First-principles data

Al1 Pt1 (space group P213, No. 198), unsupported (100) film with a thickness of 0.73 nm, made, ordered adsorption of 4.2 F atoms per nm² on the upper surface of a film 6 atomic layers thick, both surfaces ending in Al/Pt and cut 0.92 Å above the next Al/Pt layer, current flow at 300 K along the in-plane <100> direction that conducts better by RPBE on rescaled r²SCAN geometries (remark: not checked against measurements) → width-normalized ballistic conductance 3.69 G₀/nm, ballistic conductance per unit cross-sectional area 0.386 ×10¹⁵ S/m², ballistic conductance per unit area relative to bulk 1.66, conductivity relative to bulk at the same constant relaxation time 1.68, G_bal/G_bal,clean along the same crystal direction 0.805
the aqueous cleavage of the Si-F bond of Si(OH)3-F by water, no further explicit waters, etchant at 1 mol/L, associative path by ωB97M-V/SMD//B3LYP-D4 (remark: this method missed its lab check) → free energy of activation ΔG_act (25 °C, max. rise from reactants or any prior minimum) 130.0 kJ mol⁻¹, log10 of the per-bond transition state theory rate in s⁻¹ at 25 °C in pure H2O -10.0
one V adatom on free-standing monolayer h-BN carrying a single Stone-Wales defect, where the adatom comes to rest after approaching the upper face by r²SCAN+rVV10 (remark: this method missed its lab check; the atom heals the defect) → height above the mid-plane of the sheet 1.11 Å
diamond-cubic Ge (space group Fd-3m, No. 227), point defect Pt_Ge, ground-state configuration in each charge state by r2SCAN → relaxation volume of the defect with charge +1, electron chemical potential at the VBM -0.2 Å^3, ΔV_rel (q = +1, EF = EC) 7.3 Å^3, (dE_f/dε_∥)_min over orientations, (001) biaxial strain, tension positive, q = +1, EF = E_VBM -33 meV/%, (dE_f/dε_∥)_max over orientations, (001) biaxial strain, tension positive, q = +1, EF = E_VBM 45 meV/%, minimum ∂E_form/∂ε over orientations, uniaxial tension along [110] with lateral relaxation, charge state +1, Fermi level at Ev -49 meV/%, max. dE_f/dε over orientations (uniaxial stress ∥ [110], tensile ε > 0, q = +1, EF = E_VBM) 22 meV/%
cubic perovskite SrTiO3, point defect Au_Sr, Δμi = 0 for all elements, relative to the elemental phases by r²SCAN with HSE06 band edges (remark: not checked against measurements) → midgap formation energy 8.81 eV, favoured charge state with the Fermi energy at the middle of the band gap -1 e
Si(110) with a single hydrogen atom chemisorbed on each first-layer silicon atom, etch step H2O2(g) → H2O (near the surface, with no covalent bond to it) + O (on the site's own Si and its neighbour Si), with the surface's Si-Si parted (the first reaction of H2O2 near the Si-Si back bond of (*Si)(*SiH)2SiF), 1.25 nm² surface cell by r²SCAN+rVV10 → ΔZPE for reactant adsorption 0.04 eV, zero-point energy correction to the reaction energy relative to the separated reactants 0.05 eV
bixbyite Y2O3(111) ALD starting surface with 3.1 bridging hydroxyls (OH) per nm², reaction OH* + aniline → NHPh* + H2O (surface group's replacement), 1.94 nm² surface cell by HSE06-D3(BJ)//r²SCAN+rVV10 (remark: not checked against measurements; a higher saddle may lie on the way; the path ends above the lowest product, and the step's own rise may be far lower; the product isn't quite the equation's) → overall energy barrier including desorption (largest rise from any state to a later one) 2.11 eV
hydrogenated amorphous carbon with 36 atomic percent hydrogen (simulated as C96H54), reaction C-C + HBr → C-Br + H-C of one molecule with one C-C bond, at one typical 1.57 Å bond, attacked C bonded to 1 H and 3 C, leaving C bonded to 4 C at 98°, 104° and 121° to the bond by r²SCAN+rVV10 (remark: this method missed its lab check on reaction energies; the glass is a bond-switching model; the product is barely a minimum) → free energy change of the reaction at 25 °C with every gaseous species at 1 bar 4.76 eV, free energy change of the reaction at 400 °C with every gaseous species at 1 bar 5.40 eV, free energy change of the reaction at 900 °C with every gaseous species at 1 bar 6.23 eV